MgO(100) (clean surface), surface Mg atom (bonded to 5 O, and to Cl of the adsorbate; 0.1 Å above the adsorbate-free surface's top heavy atom; one of 2 alike) beside the adsorbed product of the step Si2Cl6 → SiCl3* + SiCl3* (SiCl3 = trichlorosilyl), 0.71 nm⁻² coverage
functional: r2SCAN+rVV10
remark: the product may have lower forms
d_min(Mg–O): 2.09 Å
distance from Mg to its farthest bonded O neighbor: 2.18 Å
Mg–Cl bond length to the adsorbate: 2.67 Å